First-principles data

| Crystal | Symmetry | System | Theory | Density of states within about 0.4 eV of the Fermi energy [states/eV per atom] |
|---|---|---|---|---|
| Sc3GeN2 | P63/mmc | C substituting for N, 1 in 12 | r2SCAN+D3(BJ)-ATM | 0.212 |